DFT-r2SCAN gives an H atom (of a hydroxyl; nearest O at 0.983 and 1.79 Å; its O has Zn at 2.06 Å (which has 4 O), In at 2.20 Å (6 O), In at 2.32 Å (6 O)) at interstitial H (charge +1; as a hydroxyl; nearest metals Zn at 2.4 Å, Ga at 2.4 Å, In at 2.6 Å, In at 2.6 Å and In at 2.7 Å) in a-InGaZnO (In:Ga:Zn = 1:2:1) (remark: such values missed their lab check, which had only other elements; a learned potential made the glass) a nuclear quadrupole coupling constant C_Q of ²H of 0.235 MHz and a η (EFG) of 0.02. PBEsol on HSE06 geometries gives the In–H complex (In_Hf–H_i) in m-hafnium oxide (charge +1, spin 1/2, about C1 symmetry, nucleus: Hf with 7 O at 2.07 to 2.20 Å, 2.07 Å from the atom with the most spin) an integrated spin magnetization in the atom's Voronoi volume of -0.012 electrons. harmonic transition-state theory on r²SCAN+rVV10//rev-vdW-DF2 predicts that the reaction Ru(EtCp)2* + O* → Ru(cyclo[C(CHCH3)CHCHCHCH])(EtCp)* + OH* on Ru(0001) (remark: the same calculation in rev-vdW-DF2 missed its lab check on barriers; an adsorbate's ring lies on the surface, and has nearly left its metal; no saddle, and the path may rise further) has a log10 of the reverse rate coefficient in s⁻¹ per surface site at 300 °C, for unit coverages of the reacting species of -12.4. DFT-r2SCAN predicts that gallium antimonide (GaSb) (space group F-43m) (stretched along [111] with all other stress components relaxed to a constant 8 GPa hydrostatic pressure, stress and strain in excess of their hydrostatic values) has a d(Ga–Sb) of the most stretched bond at tensile strain ε = 12.5% of 2.738 Å, a d(Ga–Sb) of the most stretched bond at tensile strain ε = 15% of 2.789 Å, a d(Ga–Sb) of the most stretched bond at tensile strain ε = 17.5% of 2.839 Å, a d(Ga–Sb) of the most stretched bond at tensile strain ε = 20% of 2.874 Å, a d(Ga–Sb) of the most stretched bond at tensile strain ε = 22.5% of 2.916 Å and a d(Ga–Sb) of the most stretched bond at tensile strain ε = 25% of 2.937 Å. HSE06 ΔSCF predicts that an O atom (bonded to 1 H at 0.99 Å and 2 Al at 1.79 to 1.83 Å; bonded to the added H; 3.7 Å into the amorphous Al2O3 from the interface) at interstitial H (charge +1; 4.5 Å into the amorphous Al2O3 from the interface) in a stack of amorphous-Al2O3/β-Ga2O3(-201) stack (remark: atoms' shifts narrowly missed their lab check; one small model of the interface; the glass has partly ordered; includes a wider rearrangement of the stack; includes this model's interface dipole) has a total O 1s core-level shift referenced to the mean line of defect-free β-Ga2O3 of 1.92 eV. transition-state theory on r²SCAN+rVV10 gives a single Ta adatom at a close-packed step of Cu(100) (remark: this method missed its lab check on barriers; the adatom is metastable, as it's lower once it enters or rearranges the surface; functionals disagree on its spin) a step-down hop rate per path at 25 °C of 7.9e-13 s⁻¹, a step-down hop rate per path at 100 °C of 7.1e-08 s⁻¹, a step-down hop rate per path at 250 °C of 0.032 s⁻¹ and a step-down hop rate per path at 400 °C of 43 s⁻¹. DFT-r2SCAN gives one P atom captured by the C monovacancy in titanium carbide (TiC) (space group Fm-3m) (phosphorus with 6 Ti in its first coordination shell) a P LVM energy (lowest of 3 modes, fixed host) of 56 meV, an energy quantum of the second-highest of the three localised phosphorus vibrations with the host held fixed of 56 meV and a vibrational quantum hν of P in a rigid host (stiffest of three modes) of 56 meV. DFT-r2SCAN predicts that a Si vacancy with added H near the interface of pseudomorphic Si0.5Ge0.5 on Si(001) (3.4 Å on the silicon side of interface no. 1) (remark: one site in one model; one charge is only metastable; the same calculation in HSE06 missed its lab check) has a defect transition level (+1/0) above E_V of Si0.5Ge0.5 of -0.34 eV and a defect transition level (-1/-2) above E_V of Si0.5Ge0.5 of 0.48 eV. DD-r²SCAN gives Cu at an interstitial site (Cu_i) in α-alumina (space group R-3c) (spin-polarized, total moment 0 μB at charge state +1 and 1 μB at charge state 0) (remark: one charge is never the lowest (negative U); from an extrapolated curve; such values missed their lab check) a structural relaxation energy of the q = 0 state from the atomic positions of the q = +1 state of 2.19 eV and a Huang–Rhys factor for lattice relaxation after the charge-state change +1 → 0, evaluated in charge state 0 of 43. ωB97X-D3(BJ) gives the transition state of the gas-phase oxygen transfer Ru(cymene) + N2O → RuO(cymene) + N2 (triplet path, step 2 of 2; cymene: p-cymene) an absolute frequency of the imaginary mode of 621 cm⁻¹, a Ru–N distance for the extra bond between the two reactants of 2.23 Å, a Mayer bond order (MBO) of the additional Ru–N bond linking the reactants of 0.39, a Hirshfeld fragment charge (first reactant) of 0.37 e and a net unpaired spin population on the atoms from the first reactant of 1.03. HSE06 ΔSCF on r²SCAN geometries predicts that the Be–H complex (Be_Ga–H_i) in CuAu-I ordered In0.5Ga0.5As (In and Ga in alternate (001) planes (the real alloy is mostly random), charge 0, atom: As with 1 Be at 2.22 Å, 1 Ga at 2.46 Å and 2 In at 2.62 Å, 2.2 Å from the defect) (remark: such values missed their lab check; one k-point can split like atoms by about 0.3 eV) has an As 3d core-electron binding energy shift (ΔCEBE) relative to the pristine lattice of -0.13 eV. PBE0-D3(BJ)/SMD//B3LYP-D4 with no outer waters gives the aqueous conversion of [Fe(C6H6NO6)(H2O)2] (distorted octahedral, sextet, ligand bound by 1 amine N and 3 carboxyl O) to [Fe(C6H6NO6)(H2O)3] (capped octahedral, sextet, ligand bound by 1 amine N and 3 carboxyl O) (balanced by liquid water; ligand, in any protonation state: nitrilotriacetate) (remark: not checked against measurements) a standard Gibbs energy difference (products − reactants) at 25 °C of 13.6 kJ/mol. PBEsol on HSE06 geometries predicts that W on C's site in C (space group Fd-3m) (charge 0, spin 1, about Td symmetry, nucleus: C with 4 C at 1.50 to 1.56 Å, 2.59 Å from the atom with the most spin, mean of 12 alike) has a ¹³C Fermi contact term a of 26.6 MHz, a ¹³C anisotropic hyperfine parameter b (A∥ = a + 2b) of 1.62 MHz and an integrated spin magnetization in the atom's Voronoi volume of 0.029 electrons. HSE06 on r²SCAN geometries gives an O atom (bonded to 3 In and 1 Zn; 3.71 Å from the defect) at interstitial H (charge +1; as a hydroxyl; nearest metals In at 2.6 Å, Ga at 2.7 Å, In at 2.7 Å, In at 2.9 Å and In at 3.0 Å) in amorphous In-Ga-Zn oxide (In:Ga:Zn = 3:1:1) (remark: such values missed their lab check; a learned potential made the glass; the sign means little, as η is near 1) a C_Q (e²qQ/h) of ¹⁷O of -2.31 MHz. ωB97M-V/SMD//B3LYP-D4 gives the aqueous cleavage of the Ga-O bond of GaF2(H2O)-OGa(OH)2(H2O) (a cluster model of Ga2O3) by H2O2 (keeping its O-O bond) (3 further explicit waters, etchant at 1 mol/L, a path on which the metal first binds the new group) (remark: this method missed its lab check; the metal has fewer neighbors than in many solids, so may react far more easily than its film; the metal may hold too few waters; ωB97M-V's barriers on metals are below measured ones; forms with a further bridge, which can be much lower, were left out) an overall free-energy barrier ΔG‡ (25 °C, largest climb from the reactants or any earlier minimum) of 43.8 kJ/mol and a log10(k_Eyring/s⁻¹) per bond at 25 °C with 1 mol/L etchant of 5.1. DFT-r2SCAN predicts that Be_i diffusion in niobium nitride (NbN) (space group P-6m2) has a Bader charge on Be at the saddle point of 1.28 e, a local magnetic moment on Be in the transition state of 0 μ_B, a relaxation volume ΔV_rel at the transition state of 12.2 Å3 and a d_min(Be-N) at the TS of 1.40 Å.